Calculated properties

BeZrN2 in Pnma
functional: DFT-r2SCAN
ρ_calc: 5.08 g/cc
atomisation energy per atom: 6.29 eV atom⁻¹

Mn3Mo2F12 in R-3, no. 148
functional: DFT-r2SCAN
ρ_calc: 4.22 g/cc
signed distance to the hull of all other phases (positive above): 58 meV per atom
atomisation energy per atom: 4.55 eV atom⁻¹

ordered Ba0.5Sr0.5TiO3 in Cm, no. 8
functional: DFT-r2SCAN
ρ_calc: 5.55 g/cc
signed distance to the hull of all other phases (positive above): 1 meV per atom
atomisation energy per atom: 6.45 eV atom⁻¹

Tm2Ge(TeO6)(TeO3)2 in P1, no. 1, NM calculation
functional: r2SCAN+rVV10
ρ_calc: 6.42 g/cc

DyAlO3 perovskite
functional: DFT-PBE
ρ_calc: 7.56 g/cc
signed distance to the hull of all other phases (positive above): 13 meV per atom
experiment: density 7.702 g/cm³ (perovskite, from unit-cell volume)

VO in Amm2
functional: DFT-r2SCAN
ρ_calc: 5.71 g/cc
atomisation energy per atom: 5.96 eV atom⁻¹
experiment: VO (Fm-3m): density 5.758 g/cm³, cohesive energy 1195 kJ/mol (heats of formation)

CoTi2S4 in Fd-3m, no. 227
functional: DFT-r2SCAN
ρ_calc: 3.72 g/cc
signed distance to the hull of all other phases (positive above): 30 meV per atom
atomisation energy per atom: 5.01 eV atom⁻¹
density of states at the Fermi level: 0.42 per eV per atom

Na6MnN3 in P63/mcm, no. 193
functional: DFT-r2SCAN
ρ_calc: 1.85 g/cc
signed distance to the hull of all other phases (positive above): 82 meV per atom
atomisation energy per atom: 2.56 eV atom⁻¹
density of states at the Fermi level: 0.03 per eV per atom

CaAuSb in F-43m
functional: DFT-PBE
ρ_calc: 7.51 g/cc
signed distance to the hull of all other phases (positive above): -142 meV per atom
atomisation energy per atom: 3.37 eV atom⁻¹
density of states at the Fermi level: 0.03 per eV per atom

Li12BaSr4 in P-6m2, no. 187
functional: DFT-r2SCAN
ρ_calc: 1.69 g/cc
atomisation energy per atom: 1.63 eV atom⁻¹
density of states at the Fermi level: 0.702 per eV per atom

TlOs3O9 in P6mm, no. 183
functional: DFT-r2SCAN
ρ_calc: 8.90 g/cc
signed distance to the hull of all other phases (positive above): -4 meV per atom
atomisation energy per atom: 5.11 eV atom⁻¹
density of states at the Fermi level: 0.38 per eV per atom

Ba3FeIrO7 in I4mm, no. 107
functional: r2SCAN+U
ρ_calc: 7.28 g/cc
density of states at the Fermi level: 0.258 per eV per atom

Sr2ScO3Cl in P4/nmm, no. 129
functional: r2SCAN+rVV10
ρ_calc: 4.35 g/cc
signed distance to the hull of all other phases (positive above): -26 meV per atom
atomisation energy per atom: 5.96 eV atom⁻¹

SrGeTeO6 in P312
functional: DFT-PBE
ρ_calc: 5.06 g/cc
signed distance to the hull of all other phases (positive above): -63 meV per atom
atomisation energy per atom: 4.72 eV atom⁻¹

RbLaHf2O6 in P4/nbm, no. 125
functional: DFT-r2SCAN
ρ_calc: 8.07 g/cc
atomisation energy per atom: 6.97 eV atom⁻¹

TaWC2 in R-3m, no. 166
functional: DFT-r2SCAN
ρ_calc: 15.05 g/cc
signed distance to the hull of all other phases (positive above): 230 meV per atom
atomisation energy per atom: 7.99 eV atom⁻¹
density of states at the Fermi level: 0.37 per eV per atom